Crystal	Space group	System	Functional	Remark	Formation energy E_f [eV]
AlCr3Hf2	R-3m	neutral V(Al) center, 24-atom host supercell, chemical potentials taken from the elemental phases	PET-MAD-S 1.6 (machine-learned potential)	-	3.77
SnGe3Si	P1	neutral V(Ge) center (next to 1 Si and 3 Sn), 30-atom host supercell, chemical potentials taken from the elemental phases	PET-OMat-S (machine-learned potential)	-	1.06
AuPdTi6	Pm-3	neutral V(Pd) center, 32-atom host supercell, chemical potentials taken from the elemental phases	OFR2	doubtful: it includes the strain energy of another functional's geometry	4.14
IrThSi3	I4mm	neutral Si(Ir) center, (001) biaxial strain ε = -2% (indexed on the ordered crystal's axes), 25 atoms per cell, elemental reference states	MACE-MPA-0 (machine-learned potential)	-	3.88
Al4MgCa	F-43m	neutral Al(Mg) center, 48-atom host supercell, chemical potentials taken from the elemental phases	r2SCAN meta-GGA	doubtful	0.80
GaIn6	C2/m	neutral H(i) center, 28-atom cell, In-rich growth conditions	MACE-MPA-0 (machine-learned potential)	doubtful: it relaxed to a cell whose proportions differ from the given one's by over 8%	0.60
Co6FeP4	P-6m2	neutral V(P) center (9-fold site), 33-atom host supercell, chemical potentials taken from the elemental phases	r2SCAN meta-GGA	not the ground state; doubtful: it includes the strain energy of another functional's geometry	3.71
La6Sb3As2Te	C2/m	neutral V(As) center, 36-atom host supercell, chemical potentials taken from the elemental phases	DFT-LDA	doubtful: it includes the strain energy of another functional's geometry	3.76
SnCd2Pb4Te7	Cm	neutral V(Te) center (site 7 of 7), 42-atom host supercell, chemical potentials taken from the elemental phases	r²SCAN+rVV10+SOC	doubtful: it includes the strain energy of another functional's geometry	2.12
ScLa3O6	Amm2	neutral Sc(La) center (site 2 of 2), 30-atom host supercell, chemical potentials taken from the elemental phases	r²SCAN+D3(BJ)-ATM	-	0.75
TlPdY	P31m	neutral V(Pd) center (next to 3 Tl and 6 Y), 27-atom host supercell, chemical potentials taken from the elemental phases	HSE06 hybrid DFT	doubtful: it includes the strain energy of another functional's geometry	2.18
BiGaCsH	P3m1	neutral V(Ga) center, 36-atom host supercell, chemical potentials taken from the elemental phases	DFT (PBEsol)	doubtful	1.28
TlMoOI4	P1	neutral V(I) center (site 2 of 2), 28-atom host supercell, chemical potentials taken from the elemental phases	HSE06 hybrid DFT	not the ground state; doubtful: it includes the strain energy of another functional's geometry	1.15
Nb2Ta3N5	P-6m2	neutral V(Nb) center, 40-atom host supercell, chemical potentials taken from the elemental phases	r2SCAN meta-GGA	-	3.96
Zr5N5O2	C2/m	neutral V(Zr) center (next to 5 N and 1 O), 36-atom host supercell, chemical potentials taken from the elemental phases	r2SCAN meta-GGA	-	6.59
AlMn2Ti	P4/mmm	neutral V(Al) center, 32-atom host supercell, chemical potentials taken from the elemental phases	PET-OMat-S (machine-learned potential)	-	3.32